First-principles data

orthorhombic C2N2O3 [Pnma, #62]
functional: DD-RSH-CAM
calculated Eg: 7.21 eV

Pb4SnS3Se2 [I4/mmm], -1% uniaxial strain along [110]
functional: PET-MAD-S 1.6 (machine-learned potential)
energy relative to the unstrained structure: 1.126 meV atom⁻¹
uniaxial stress σ (positive in tension): -1.292 GPa